Computed values

When the bond-breaking step RuO$_2$* → RuO* + O* on silicon-precovered ruthenium (0001), 15.7 Si nm⁻² (1.02 nm² of surface per periodic cell) is calculated with r²SCAN+rVV10//rev-vdW-DF2 (remark: this method puts whole depositions too far uphill; the layer is metastable), the Δ$_r$E for separately adsorbed species is -0.57 eV.
When F$_\text{i}$ migration in Ti$_2$N (space group No. 136) (highest-lying saddle-point configuration for fluorine migration in the [001] direction, with 4 Ti and 4 N beside the migrating atom) is calculated with r2SCAN, the net Bader charge of fluorine is -0.87 e and the F Bader volume is 9.1 Å3.
We ran ωB97M-V//ωB97X-D3(BJ) on dissociative electron capture by gaseous RuH$_2$Cl$_2$ to give RuH$_2$Cl + Cl⁻ (remark: not checked against measurements; a species has a lower, rearranged form) and found that its reaction threshold energy from thermochemistry at 0 K is 0.03 eV.
We ran r2SCAN on vacancy-assisted tungsten migration in MoSi$_2$ (space group No. 139) (substitutional on the Mo site, paired with a Mo vacancy, chemical potentials limited by the elemental phases or spontaneous vacancy formation, competing compounds neglected) (remark: this method missed its lab check; may not be converged with the cell's size; a structure wasn't relaxed in its final electronic state; diffusion in real samples may be far faster) and found that its Mo-rich activation energy for diffusion via equilibrium vacancies is 10.76 eV and its Si-rich activation energy for diffusion via equilibrium vacancies is 9.35 eV.
When the hydrogen-scandium pair (H$_\text{i}$–Sc$_\text{Zr}$) in monoclinic ZrO$_2$ (charge 0, C1 symmetry, local vibrational mode: the highest of 3, mainly a stretch of O-H) is calculated with RPBE at r²SCAN's lattice (remark: rough, as the stretch pulls hard on its neighbours), the ν$_{harm}$ is 3343 1/cm.
We ran B2GP-PLYP-D3(BJ)//ωB97X-D3(BJ) on gaseous Cu(OAc)2 (name: bis(acetato)copper) (remark: not checked against measurements) and found that its vertical ionization energy is 9.04 eV, its adiabatic ionization energy is 8.72 eV and its electron affinity (vertical) is 1.61 eV.
When Zn substituting for Al at the Σ3 (112)[1-10] symmetric tilt grain boundary in CsCl-type NiAl (one solute atom per 0.80 nm²) is calculated with PBEsol (remark: not checked against measurements), the E$_{seg}$,min (from a substitutional site in bulk NiAl, negative if bound) is -0.19 eV.
We ran r²SCAN+rVV10//rev-vdW-DF2 on solid Cu2(C6H8)(hfac)2 (C6H8 has SMILES C=CC#CCC) (molecular crystal, space group Aea2, 4 formula units per primitive cell, an ordered model of a disordered crystal) (remark: the same calculation in rev-vdW-DF2 missed its lab check on differences between like compounds) and found that its electronic sublimation energy (no vibrational corrections) is 166.1 kJ/mol and its latent heat of sublimation at 298 K, estimated by subtracting 2RT from the static energy is 161.1 kJ/mol.
We ran r²SCAN+rVV10 on the reaction O-MoOCl3* + H2O + H2O → O-MoOCl2(OH)* + HCl + H2O (co-reactant's ligand exchange; following O-H* + MoOCl4 → O-MoOCl3* + HCl; the grafted Mo is bonded to one O of the surface) on α-cristobalite SiO$_2$(101) with 4.9 Q3 silanols (single Si-OH) per nm² (cell cross-section 1.63 nm² parallel to the surface) (remark: not checked against measurements) and found that its coadsorption energy of the two molecules prior to reaction (negative when bound) is -1.55 eV, its ΔE$_{rxn}$ from the separated reactants to the separated products is 0.27 eV and its energy of the separated products relative to the separated reactants, at the best site found is -0.12 eV.
We ran RPBE on the migration of a lattice Hf atom into a neighboring V_Hf site in HfAl (space group No. 63) (jump distance 4.27 Å, fractional displacement (0, 0, 1)) (remark: not checked against measurements; another atom leaves its site on the way) and found that its migration energy E$_m$ is 4.49 eV.
When dissociative electron attachment to gas-phase InBr$_3$(CO) yielding InBr$_2$(CO)⁻ + Br is calculated with B2GP-PLYP-D3(BJ)//ωB97X-D3(BJ) (remark: not checked against measurements), the reaction threshold energy from thermochemistry at 0 K is 0.00 eV.
When a Hf atom (bonded to 6 O at 1.99 to 2.11 Å; 2.9 Å into the monoclinic HfO2(010) from the electrode's outer plane) in a stack of W(110)/m-HfO$_2$(010)/W(110) (+5.6 O/nm²) is calculated with LAK ΔSCF on r²SCAN geometries (remark: atoms' shifts narrowly missed their lab check; one small model of the interface; a final state screened by an electron from the metal, up to 1 eV under the poorly screened one; the oxide's binding energies are probably too high), the Hf 4f chemical shift with respect to HfF$_4$ vapour (solid's binding energy from the Fermi level, vapour's from the vacuum level) is -8.29 eV.
When the electron-induced dipolar dissociation of gaseous SF$_2$Cl into F⁻ and SFCl⁺ is calculated with B2GP-PLYP-D3(BJ)//ωB97X-D3(BJ) (remark: not checked against measurements), the reaction threshold energy from thermochemistry at 0 K is 8.33 eV.
When the isolated neutral Zn–Ru diatomic system (lowest-energy spin-unrestricted solution found) is calculated with scalar-relativistic r²SCAN, the ⟨S²⟩(R = 0.7 Å) is 0.00, the ⟨S²⟩(R = 0.8 Å) is 0.00, the ⟨S²⟩(R = 0.9 Å) is 0.00, the ⟨S²⟩(R = 1 Å) is 0.00, the ⟨S²⟩(R = 1.1 Å) is 0.00 and the ⟨S²⟩(R = 1.2 Å) is 0.00.
When SiH$_3$I(ads) → SiH$_3$(ads) + I(ads) on Si-terminated C54-phase TiSi$_2$(111) is calculated with harmonic transition-state theory on RPBE//rev-vdW-DF2 (remark: it probably has a faster way to split), the log10 of the site-normalized backward rate constant in s⁻¹ at unit coverages, 300 °C is 5.5 and the log10 of the reaction probability per gas-surface collision at 300 °C is -8.5.
We ran PBEsol + non-self-consistent spin-orbit coupling on rescaled r²SCAN geometries on a freestanding (111) thin film (t = 1.69 nm) of PtAl (space group No. 198) (asymmetric slab of 24 atomic layers, Pt-terminated top surface cut 0.87 Å above the next Al layer, T = 300 K, transport along [10$\bar{1}$]) (remark: not checked against measurements) and found that its Sharvin conductance per unit width with E$_F$ shifted by -0.2 eV is 4.08 G₀/nm, its Sharvin conductance per unit width with E$_F$ shifted by -0.1 eV is 4.37 G₀/nm, its Sharvin conductance per unit width with E$_F$ shifted by +0.1 eV is 3.94 G₀/nm and its Sharvin conductance per unit width with E$_F$ shifted by +0.2 eV is 3.35 G₀/nm.